Q: What does DFT-PBE give for a neutral Hf-on-Si antisite (site 2 of 2) in HfZrSi2O8 [I-4] (24-atom cell, from the pure elements)?
A: The formation energy E_f is -1.09 eV.

Q: What does DFT-PBEsol give for a neutral Se-on-S antisite (Se_S) (site 2 of 4) in rhombohedral Zn3Be2S4Se [R3m, rhombohedral] (40-atom simulation cell, with respect to the elemental phases)?
A: The formation energy E_f is 0.61 eV.

Task: estimate the DFT (LDA) result for a neutral vacant N site (Va_N) (site 3 of 6) in monoclinic ordered Al0.5Ga0.5B2N3 [Pm, monoclinic] (24-atom simulation cell, with respect to the elemental phases) (remark: doubtful: it includes the strain energy of another functional's geometry).
Answer: formation energy E_f 2.79 eV

Task: estimate the SevenNet-0+D3(BJ) (machine-learned potential) result for a neutral Te vacancy (6-fold site) in Sb2Te3 [R-3m] (35-atom cell, Sb-rich).
Answer: formation energy E_f 0.90 eV

Q: What does PBEsol+D3 give for a neutral F interstitial in GeSi2N4 [Imma] (28-atom cell, from the pure elements) (remark: doubtful: it includes the strain energy of another functional's geometry)?
A: The formation energy E_f is 1.44 eV.

Task: estimate the DFT-PBEsol result for a neutral N vacancy (site 2 of 3) in YSc4N5 [R-3m] (30-atom cell, from the pure elements) (remark: doubtful).
Answer: formation energy E_f 3.35 eV

Task: estimate the BLYP result for a neutral Si-on-Mg antisite (Si_Mg) in chalcopyrite magnesium silicon arsenide [I-42d, tetragonal] (32-atom simulation cell, with respect to the elemental phases) (remark: doubtful: it includes the strain energy of another functional's geometry).
Answer: formation energy E_f 3.00 eV

Q: What does PW91 give for a neutral Te vacancy (site 4 of 4) in Hg3Zn2SeTe4 [Cm] (30-atom cell, from the pure elements) (remark: doubtful: it includes the strain energy of another functional's geometry)?
A: The formation energy E_f is 1.57 eV.

Task: estimate the DFT (r2SCAN) result for a neutral vacant As site (Va_As) (next to 1 Ga and 3 In) in trigonal Ga5InAs2Sb4 [P3m1, trigonal] (36-atom simulation cell, with respect to the elemental phases) (remark: doubtful).
Answer: formation energy E_f 2.69 eV

Task: estimate the DFT-PBEsol result for a neutral vacant Mo site (Va_Mo) in a sheet of MoTe4Br (36-atom simulation cell, with respect to the elemental phases).
Answer: formation energy E_f 2.40 eV

Q: What does MACE-MPA-0 (machine-learned potential) give for neutral interstitial Li (Li_i) in monoclinic ordered In0.6Ga0.4As [Cm, monoclinic] (30-atom simulation cell, with respect to the elemental phases)?
A: The formation energy E_f is -0.36 eV.

Q: What does DFT (LDA) give for a neutral vacant O site (Va_O) (site 1 of 2) in rhombohedral ordered In1.5Al0.5O3 [R3, rhombohedral] (40-atom simulation cell, with respect to the elemental phases) (remark: doubtful: it includes the strain energy of another functional's geometry)?
A: The formation energy E_f is 4.31 eV.

Task: estimate the DFT (r2SCAN) result for a neutral vacant O site (Va_O) (site 3 of 4) in monoclinic InScSi2O7 [C2, monoclinic] (33-atom simulation cell, with respect to the elemental phases).
Answer: formation energy E_f 5.67 eV

Task: estimate the r2SCAN+rVV10 result for a neutral vacant O site (Va_O) (site 3 of 4) in monoclinic ScLuSi2O7 [C2, monoclinic] (33-atom simulation cell, with respect to the elemental phases) (remark: doubtful: it includes the strain energy of another functional's geometry).
Answer: formation energy E_f 5.92 eV

Q: What does DFT-PBE give for a neutral Mo-on-Se antisite (Mo_Se) (4-fold site) in cubic GaMo4Se8 [F-43m, cubic] (26-atom simulation cell, with respect to the elemental phases) (remark: doubtful: it includes the strain energy of another functional's geometry)?
A: The formation energy E_f is 3.82 eV.

Q: What does DFT (LDA) give for neutral interstitial O (O_i) in rhombohedral Al2NP [R3m, rhombohedral] (biaxial ε∥ = -1.5%, (0001) plane in the ordered lattice's basis, cell size 28 atoms, μi at pure-element values) (remark: doubtful: it includes the strain energy of another functional's geometry)?
A: The formation energy E_f is -2.79 eV.

Q: What does MACE-MPA-0+D3(BJ) (machine-learned potential) give for a neutral S-on-Sn antisite (S_Sn) in trigonal SnHfS3Se [P3m1, trigonal] (24-atom simulation cell, with respect to the elemental phases)?
A: The formation energy E_f is 3.13 eV.

Task: estimate the DFT-PBEsol result for a neutral Li interstitial in AlF3 [Pm-3m] (32-atom cell, F-rich).
Answer: formation energy E_f 2.27 eV

Q: What does PBE+D3(BJ) give for a neutral Se-on-S antisite (site 4 of 6) in Mo4S6TeSe [Cm] (24-atom cell, from the pure elements)?
A: The formation energy E_f is 0.43 eV.

Task: estimate the vdW-DF-C09 result for a neutral vacant Cu site (Va_Cu) in chalcopyrite copper thiogallate (32-atom simulation cell, with respect to the elemental phases) (remark: doubtful: it includes the strain energy of another functional's geometry).
Answer: formation energy E_f 0.63 eV

Task: estimate the DFT-PBE result for a neutral vacant Ti site (Va_Ti) in tetragonal ordered Hf0.5Ti0.5N [P4/mmm, tetragonal] (+2% biaxial (001) strain, 32-atom supercell, elemental reference states) (remark: doubtful: it includes the strain energy of another functional's geometry).
Answer: formation energy E_f 2.25 eV

Task: estimate the MACE-MPA-0 (machine-learned potential) result for a neutral Se-on-S antisite in Cd2SSe [Pmn21] (32-atom cell, from the pure elements).
Answer: formation energy E_f 0.02 eV

Q: What does MACE-MPA-0 (machine-learned potential) give for a neutral Ni-on-Al antisite (Ni_Al) (6-fold site) in delta-Ni2Al3 [P-3m1, trigonal] (supercell size: 30 atoms, chemical potential limit: Ni-rich)?
A: The formation energy E_f is 0.37 eV.

Q: What does PET-MAD-S 1.6 (machine-learned potential) give for a neutral Nb-on-Ta antisite (Nb_Ta) in orthorhombic NbTaO5 [Pmm2, orthorhombic] (28-atom simulation cell, with respect to the elemental phases)?
A: The formation energy E_f is 0.74 eV.

Q: What does PET-OMat-S (machine-learned potential) give for a neutral vacant W site (Va_W) in trigonal WNb3Hf2N6 [P3m1, trigonal] (48-atom simulation cell, with respect to the elemental phases)?
A: The formation energy E_f is -1.00 eV.

Task: estimate the DFT-PBEsol result for a neutral Re vacancy in ReRu [R-3m] (32-atom cell, Re-rich).
Answer: formation energy E_f 3.07 eV

Task: estimate the AM05 result for a neutral vacant K site (Va_K) (7-fold site) in orthorhombic K2PO3F (dipotassium fluorophosphate) [Pnma, orthorhombic] (28-atom simulation cell, with respect to the elemental phases).
Answer: formation energy E_f 5.21 eV

Q: What does DFT (LDA) give for a neutral vacant Si site (Va_Si) (site 1 of 4) in monoclinic Ni3CoSi8 [C2/m, monoclinic] (36-atom simulation cell, with respect to the elemental phases) (remark: doubtful: it includes the strain energy of another functional's geometry)?
A: The formation energy E_f is 1.76 eV.

Q: What does DFT (LDA) give for a neutral vacant N site (Va_N) in tetragonal Hf5CN4 [I4/m, tetragonal] (30-atom simulation cell, with respect to the elemental phases) (remark: doubtful: it includes the strain energy of another functional's geometry)?
A: The formation energy E_f is 4.63 eV.

Q: What does DFT (LDA) give for the neutral O self-interstitial (O_i) in rhombohedral GaInO3 [R3c, rhombohedral] (40-atom simulation cell, with respect to the elemental phases) (remark: doubtful: it includes the strain energy of another functional's geometry)?
A: The formation energy E_f is 1.63 eV.

Q: What does MACE-MPA-0 (machine-learned potential) give for a neutral vacant Te site (Va_Te) in trigonal ordered MgS0.5Te0.5 [P3m1, trigonal] (36-atom simulation cell, with respect to the elemental phases)?
A: The formation energy E_f is 3.11 eV.

Q: What does r2SCAN+D3(BJ) give for a neutral vacant Ga site (Va_Ga) (4-fold site) in inverse spinel magnesium gallium oxide [Imma, orthorhombic] (28-atom simulation cell, with respect to the elemental phases) (remark: doubtful: it includes the strain energy of another functional's geometry)?
A: The formation energy E_f is 10.49 eV.